At the RPBE level, the (110) surface of K2PdAs2 (Cmcm) (remark: on (110), C next to K, O to As and K) shows a RPBE activation energy for CO2* dissociation of 2.06 eV, an activation barrier Ea for dissociating gaseous CO2 on the surface, calculated with the RPBE functional of 1.52 eV and a DFT-RPBE transition state energy for dissociative chemisorption of CO2 of 1.52 eV.

At the the study of doping limits (r2SCAN, against HSE06's band edges) level, ScGa(BO3)2 (R-3) shows an upper limit of the Fermi level under n-type doping, measured down from the CBM of 1.09 eV and a lowest Fermi level attainable by p-type doping, referenced to the VBM of 1.05 eV.

At the DFT (r2SCAN) level, a single indium impurity atom in molybdenum indium silicide (Mo24InSi7) (Im-3) shows a dopant heat of solution ΔH_sol of 0.75 eV, a dopant solution energy at the solubility limit of 0.82 eV, a change in supercell volume induced by a single dopant atom of 7.7 Å³ and a binding energy E_bind between a dopant atom and a vacancy of 0.20 eV.

According to DFT (r2SCAN), a (001) slab of niobium nickel silicide (NbNiSi) (Pnma) (non-spin-polarized) has a surface energy σ of 2.88 J m⁻².